Computed values

CuIn4MnSe8 (R3m), neutral In vacancy (4-fold site), 28-atom cell by r2SCAN meta-GGA -> density of states within about 0.4 eV of the Fermi level 0.490 states/eV per atom, spin polarisation near the Fermi level 28.97 %, net spin moment of the cell 5.247 μB, largest spin moment on one atom 4.035 μB
La3Co2Sn7 (P2/m, no. 10), Pt substituting for Co (Pt_Co), on 1 of 4 sublattice sites by vdW-DF-cx -> density of states within about 0.4 eV of the Fermi level 0.590 states/eV per atom
Y3Ir2In4 (P-6, no. 174), neutral Ir on the Y site (Ir_Y), calculated in a cell of 27 atoms by HSE06 hybrid DFT -> density of states within about 0.4 eV of the Fermi level 0.412 states/eV per atom
Mg3AlB8 (P6/mmm), neutral Al-on-Mg antisite (site 1 of 2), 48-atom cell by r2SCAN meta-GGA -> density of states within about 0.4 eV of the Fermi level 0.160 states/eV per atom
TiV5Cr2 (I4/mmm, no. 139) by HSE06 hybrid DFT -> density of states within about 0.4 eV of the Fermi level 1.112 states/eV per atom
Ba2Ag4SnGe3 (Amm2, no. 38) by r2SCAN meta-GGA -> density of states within about 0.4 eV of the Fermi level 0.359 states/eV per atom, shear modulus (Hill average) 32.09 GPa, Young's modulus (Hill average) 81.96 GPa, energy of mixing from BaAg2Sn2 and BaAg2Ge2 in the I4/mmm structure 0.846 meV/atom, Poisson's ratio (Hill average) 0.277, longitudinal speed of sound in a polycrystal 3.797 km/s
In2PSb (P-1, no. 2) by r2SCAN meta-GGA -> density of states within about 0.4 eV of the Fermi level 0.287 states/eV per atom
β-Nb2C by HSE06 hybrid DFT -> density of states within about 0.4 eV of the Fermi level 0.342 states/eV per atom
Nb3WCN3 (P3m1, no. 156), O substituting for N (O_N) (site 1 of 3), on 1 of 12 sublattice sites by r2SCAN meta-GGA -> density of states within about 0.4 eV of the Fermi level 0.093 states/eV per atom
CaScZn4 (F-43m), Ag substituting for Zn, 1 in 16 by DFT (PBEsol) -> density of states within about 0.4 eV of the Fermi level 0.576 states/eV per atom
TiCr2Mn (F-43m, no. 216), neutral Cr on the Ti site (Cr_Ti), calculated in a cell of 32 atoms by r2SCAN meta-GGA -> density of states within about 0.4 eV of the Fermi level 0.657 states/eV per atom
V3Nb2Cr2 (C2/m, no. 12) by r2SCAN meta-GGA -> density of states within about 0.4 eV of the Fermi level 1.130 states/eV per atom
ZnSnBi2 (I-42d) by r2SCAN+rVV10 -> density of states within about 0.4 eV of the Fermi level 0.103 states/eV per atom
CaIn6Ga (P4/mmm, no. 123), neutral missing In atom (v_In) (site 1 of 2), calculated in a cell of 32 atoms by HISS -> density of states within about 0.4 eV of the Fermi level 0.393 states/eV per atom
Zn2Ag3 (C2/m, no. 12) by HSE12s (remark: doubtful: the k-mesh, or the interpolation on it, may be too coarse) -> density of states within about 0.4 eV of the Fermi level 0.225 states/eV per atom
L10 VIr (P4/mmm, no. 123), Mo substituting for Ir (Mo_Ir), on 1 of 16 sublattice sites by r2SCAN+SOC -> density of states within about 0.4 eV of the Fermi level 0.927 states/eV per atom
HfZrC2 (P-3m1, no. 164), neutral missing C atom (v_C) (next to 6 Zr), calculated in a cell of 36 atoms by HSE06 hybrid DFT -> density of states within about 0.4 eV of the Fermi level 0.106 states/eV per atom
WNiP (P-62m, no. 189) by DFT-LDA -> density of states within about 0.4 eV of the Fermi level 0.593 states/eV per atom
Mn2FeGaC (P2/m, no. 10), N substituting for C (N_C), on 1 of 6 sublattice sites by r2SCAN meta-GGA -> density of states within about 0.4 eV of the Fermi level 0.463 states/eV per atom, spin polarisation near the Fermi level -29.80 %, net spin moment of the cell 51.4 μB, largest spin moment on one atom 3.188 μB
A15 V3Ir, Ru substituting for Ir (Ru_Ir), on 1 of 8 sublattice sites by HSE06 hybrid DFT -> density of states within about 0.4 eV of the Fermi level 0.388 states/eV per atom
B8 AlP, In substituting for Al (In_Al), on 1 of 18 sublattice sites by HSE06 hybrid DFT -> density of states within about 0.4 eV of the Fermi level 0.136 states/eV per atom
HfTi2N (Cmmm, no. 65), Pb substituting for Ti (Pb_Ti), on 1 of 18 sublattice sites by HSE06 hybrid DFT -> density of states within about 0.4 eV of the Fermi level 0.383 states/eV per atom
BaCa (R-3m, no. 166), neutral N interstitial (N_i), calculated in a cell of 32 atoms by r2SCAN+SOC -> density of states within about 0.4 eV of the Fermi level 1.336 states/eV per atom
Cu8In3Sn (Cm, no. 8), neutral missing In atom (v_In) (next to 12 Cu and 4 In), calculated in a cell of 36 atoms by DFT-LDA -> density of states within about 0.4 eV of the Fermi level 0.303 states/eV per atom
GeSi12C (R3m, no. 160), In substituting for Ge (In_Ge), on 1 of 4 sublattice sites by HISS -> density of states within about 0.4 eV of the Fermi level 0.046 states/eV per atom
AgCu3Al12 (Fmmm, no. 69), Pd substituting for Cu (Pd_Cu) (next to 4 Ag and 8 Al), on 1 of 6 sublattice sites by DFT (PBEsol) (remark: doubtful: it relaxed to a cell whose proportions differ from the given one's by over 8%) -> density of states within about 0.4 eV of the Fermi level 0.303 states/eV per atom
CaCuBi2 (P4/nmm, no. 129), Sb substituting for Bi (Sb_Bi) (8-fold site), on 1 of 16 sublattice sites by r2SCAN+SOC (remark: doubtful) -> density of states within about 0.4 eV of the Fermi level 0.408 states/eV per atom
TaRhCu4 (F-43m) by N12 -> density of states within about 0.4 eV of the Fermi level 0.372 states/eV per atom
Sc2Rh5B2Ge (P4/mbm, no. 127) by optPBE-vdW -> density of states within about 0.4 eV of the Fermi level 0.275 states/eV per atom
Ti7CuAl6 (P2/m, no. 10) by HSE06 hybrid DFT -> density of states within about 0.4 eV of the Fermi level 0.631 states/eV per atom
Sn4Te5 (P-3m1, no. 164), S substituting for Te (S_Te) (site 1 of 3), S doping level: 5% by HSE06 hybrid DFT -> density of states within about 0.4 eV of the Fermi level 0.380 states/eV per atom
1T-TiTe2 by r2SCAN+D3(BJ)-ATM -> density of states within about 0.4 eV of the Fermi level 0.461 states/eV per atom